1. N2(ads) → 2 N(ads) on Rh(111) with 7.0 preadsorbed Cl atoms per nm², 1.01 nm² surface supercell: harmonic transition-state theory on RPBE//rev-vdW-DF2 (remark: the layer rearranges into a higher form than its reference, and a lower one may exist) log10 of the forward rate constant in s⁻¹ at 200 °C -33.1, log10 of the forward rate constant in s⁻¹ at 300 °C -25.7, log10 of the forward rate constant in s⁻¹ at 400 °C -20.6, log10 of the reverse rate constant in s⁻¹ at 300 °C, per site at unit coverages -4.6, log10 of the unblocked reaction probability per gas-surface encounter at 300 °C (no blocking by the layer) -39.3
2. NH3(a) + Br(a) → NH2(a) + HBr(a) on tetragonal MoSi2(112) (Si-terminated): harmonic transition-state theory on rev-vdW-DF2 (remark: this method missed its lab check on barriers; a lower minimum lies just before the saddle) log10 of the forward rate constant in s⁻¹ at 200 °C, per site at unit coverages 1.9, log10 of the forward rate constant in s⁻¹ at 300 °C, per site at unit coverages 4.0, log10 of the forward rate constant in s⁻¹ at 400 °C, per site at unit coverages 5.5
3. loss of one H atom from adsorbed N(CH3)3 to the Al/Rh-terminated RhAl(110) surface, leaving CH3N(CH2)CH3* and H*: harmonic transition-state theory on optB88-vdW//rev-vdW-DF2 (remark: the same calculation in rev-vdW-DF2 missed its lab check on barriers) log10 of the forward rate constant in s⁻¹ at 200 °C 4.0, log10 of the forward rate constant in s⁻¹ at 300 °C 5.5, log10 of the forward rate constant in s⁻¹ at 400 °C 6.5, log10 of the reverse rate constant in s⁻¹ at 300 °C, per site at unit coverages 5.6, log10 γ at 300 °C, γ = reaction probability per gas-surface collision -2.1
4. reaction MoCp(CO)2(NO)* → Mo(cyclo[CCHCHCHCH])(CO)2(NO)* + H* on Mo(321): harmonic transition-state theory on r2SCAN+rVV10//rev-vdW-DF2 (remark: the same calculation in rev-vdW-DF2 missed its lab check on barriers; it probably has a faster way to split) log10 of the forward rate constant in s⁻¹ at 200 °C 0.4, log10 of the forward rate constant in s⁻¹ at 300 °C 2.5, log10 of the forward rate constant in s⁻¹ at 400 °C 4.1, log10 of the reverse rate constant in s⁻¹ at 300 °C, per site at unit coverages -4.9, log10 γ at 300 °C, γ = reaction probability per gas-surface collision 0.0
5. reaction Ru(Me-amd)* → Ru(CH3NC(CH2)NCH3)* + H* on Ru(10-11), Me-amd: N,N'-dimethylacetamidinate: harmonic transition-state theory on r2SCAN+rVV10//rev-vdW-DF2 (remark: the same calculation in rev-vdW-DF2 missed its lab check on barriers) log10 of the forward rate constant in s⁻¹ at 200 °C 10.1, log10 of the forward rate constant in s⁻¹ at 300 °C 10.6, log10 of the forward rate constant in s⁻¹ at 400 °C 11.0, log10 of the reverse rate constant in s⁻¹ at 300 °C, per site at unit coverages 6.1
6. reaction SiN(C(CH3)(NCH3))(CH3)* → Me-amd* + Si* on Sc/Si-terminated ScSi(010) (axes c < a < b), Me-amd: N,N'-dimethylacetamidinate: harmonic transition-state theory on rev-vdW-DF2 (remark: this method missed its lab check on barriers; the program warned about an electronic state) log10 of the forward rate constant in s⁻¹ at 200 °C 12.0, log10 of the forward rate constant in s⁻¹ at 300 °C 12.1, log10 of the forward rate constant in s⁻¹ at 400 °C 12.2, log10 of the reverse rate constant in s⁻¹ at 300 °C, per site at unit coverages 2.0
7. the reaction Ta((CH3)3CN)(N(CH3)2)(NH)* → Ta((CH3)3CN)(NH)* + N(CH3)2* on N-terminated ε-TaN(10-11): harmonic transition-state theory on rev-vdW-DF2 (remark: this method missed its lab check on barriers; the saddle has no imaginary mode on a rigid slab; the barrier may be too low, as DFT didn't follow the whole path) log10 of the forward rate constant in s⁻¹ at 200 °C 0.4, log10 of the forward rate constant in s⁻¹ at 300 °C 2.4, log10 of the forward rate constant in s⁻¹ at 400 °C 3.9, log10 of the reverse rate constant in s⁻¹ at 300 °C, per site at unit coverages 5.3
8. bond scission in adsorbed AlH2(N(CH3)3) yielding the adsorbates AlH2 and N(CH3)3 on the Ni(111) facet: harmonic transition-state theory on RPBE//rev-vdW-DF2 (remark: only an estimate, as no saddle converged; a reactant or product has no intact minimum; further bonds break past the saddle) log10 of the forward rate constant in s⁻¹ at 200 °C -4.2, log10 of the forward rate constant in s⁻¹ at 300 °C -1.4, log10 of the forward rate constant in s⁻¹ at 400 °C 0.5